Calculated properties

PBEsol predicts that a (11-20)-oriented Al$_2$CuHf$_2$Ni$_3$ surface [No. 156] (6.1 Å film) has a workfunction of 4.6 eV.
r2SCAN gives a (100)-oriented BiLaNi$_2$Sb surface [No. 129] (9.1 Å film) a workfunction of 4.0 eV.
r2SCAN gives a (010)-oriented S$_3$Zr$_2$ surface [No. 12] (10.7 Å film) a workfunction of 4.0 eV.
PBEsol predicts that the (10-11) surface of MgZr2 [C2/m] (10.9 Å film) has a workfunction of 3.9 eV.
TASK gives a (010)-oriented lithium ozonide surface [No. 44] (7.5 Å film) a workfunction of 6.3 eV.
HSE06 predicts that a (11-20)-oriented CoCu$_3$Ni surface [No. 160] (5.0 Å film) has a workfunction of 4.2 eV.
PBEsol predicts that a (100)-oriented slab of Ag$_4$Mg$_2$Sr (about 11 Å thick (on the ordered crystal's own axes)) has a workfunction of 4.0 eV.
PBEsol gives a (100)-oriented AsGeNb surface [No. 129] (10.7 Å film) a workfunction of 4.5 eV.
r2SCAN predicts that a neutral W-on-Se antisite (site 3 of 6) in a sheet of PdZrWSe6 (27-atom cell) has a workfunction of 5.3 eV.
BEEF-vdW predicts that a (110)-oriented AuTiZr$_2$ surface [No. 123] (6.6 Å film) has a workfunction of 4.0 eV.
r2SCAN gives a (101)-oriented Ni$_5$Pt surface [No. 123] (12.5 Å film) a workfunction of 4.5 eV.
HSE06 gives a (100)-oriented Pd$_3$Pt surface [No. 139] (7.8 Å film) a workfunction of 5.2 eV.
PBEsol gives a (11-20)-oriented Co$_3$IrNi$_2$ surface [No. 156] (5.1 Å film) a workfunction of 4.7 eV.
MVS gives a (101)-oriented AgRh$_2$Y$_3$ surface [No. 123] (9.7 Å film) a workfunction of 3.2 eV.
HISS gives a (101)-oriented Ca$_3$Y surface [No. 129] (11.1 Å film) a workfunction of 2.8 eV.
vdW-DF-cx predicts that a (100)-oriented CrRuTa$_6$ surface [No. 139] (8.9 Å film) has a workfunction of 4.2 eV.
r2SCAN gives a (001)-oriented Rh$_3$W surface [No. 59] (4.7 Å film) a workfunction of 5.0 eV.
PBEsol predicts that a (010)-oriented PS$_2$Se$_3$Y$_6$ surface [No. 12] (11.8 Å film) has a workfunction of 2.7 eV.
r2SCAN gives the (100) surface of BaPtIn3 [I4mm] (9.5 Å film) a workfunction of 3.6 eV.
LDA predicts that the (010) surface of WTi3O8 [Immm] (9.8 Å film) (remark: doubtful) has a workfunction of 5.1 eV.
r2SCAN predicts that a (11-20)-oriented slab of AlSr (about 9 Å thick) has a workfunction of 3.2 eV.
rMS-RPBEl predicts that the (010) surface of Fe11Si [Cmmm] (17.7 Å film) has a workfunction of 4.7 eV.
HSE06 gives the (11-20) surface of Mo2C [R-3m] (7.4 Å film) a workfunction of 4.0 eV. Experimentally, Mo2C (phase not stated) has a work function of 4.74 eV.
r2SCAN predicts that a (110)-oriented Ni$_2$SbSc surface [No. 225] (8.7 Å film) has a workfunction of 3.7 eV.
HSE06 predicts that a (100)-oriented Ag$_2$AuIn$_2$Pd$_2$ surface [No. 12] (4.6 Å film) (remark: doubtful) has a workfunction of 4.1 eV.
MS-B86bl gives a (110)-oriented In$_2$SbTe surface [No. 123] (12.2 Å film) a workfunction of 4.3 eV.
HSE06 predicts that a (110)-oriented Mg$_2$Rh surface [No. 63] (12.4 Å film) has a workfunction of 3.3 eV.
r²SCAN+SOC gives a (100)-oriented Ge$_2$PdSrZn surface [No. 119] (4.3 Å film) a workfunction of 3.3 eV.
LDA predicts that a (100)-oriented AsIn$_2$Sb surface [No. 129] (5.7 Å film) has a workfunction of 4.6 eV.
HSE06 predicts that a (010)-oriented Au$_4$Cu$_5$Zn surface [No. 12] (7.7 Å film) has a workfunction of 4.6 eV.
r2SCAN predicts that the (11-20) surface of Sc4Zn3Al [R-3m] (9.4 Å film) has a workfunction of 3.9 eV.
PBEsol predicts that the (001) surface of Sc4FeGa [C2/c] (10.6 Å film) has a workfunction of 3.3 eV.